C2H6Ca in P2_1/c, #14
functional: r2SCAN+D3(BJ)
volume: 9.0 Å³ per atom

Ti2MnCdC in P4/mmm, #123
functional: SevenNet-l3i5 (machine-learned potential)
volume: 14.0 Å³ per atom